{"formula": "Hf2NaNS2", "sg": "P-3m1", "case": "(01-12)-oriented surface", "xc": "r²SCAN", "E_surf [J m⁻²]": 0.73}
{"formula": "Ac3AsS3", "sg": "R3c", "case": "(12-32)-oriented surface", "xc": "r²SCAN", "E_surf [J m⁻²]": 0.86}
{"formula": "Sc3Ge6SbTe12", "sg": "P-1", "case": "(-212) surface", "xc": "r2SCAN+rVV10", "E_surf [J m⁻²]": 0.41}
{"formula": "Ga2Ir5Sr2", "sg": "R-3m", "case": "(10-17)-oriented surface", "xc": "r²SCAN", "E_surf [J m⁻²]": 1.52}
{"formula": "Al10Ga4Ca2Sr10O32Te", "sg": "I-4", "case": "(100)-oriented surface", "xc": "r²SCAN", "E_surf [J m⁻²]": 1.03}
{"formula": "W2LaBaON5", "sg": "Cm", "case": "(001)-oriented surface", "xc": "r²SCAN", "remark": "may be polar", "E_surf [J m⁻²]": 1.70}
{"formula": "BaSr2Sn2O7", "sg": "P42/mnm", "case": "(110) surface", "xc": "r²SCAN", "E_surf [J m⁻²]": 1.11}
{"formula": "Ca2TeSe", "sg": "P63/mmc", "case": "(10-10)-oriented surface", "xc": "r2SCAN+rVV10", "E_surf [J m⁻²]": 0.68}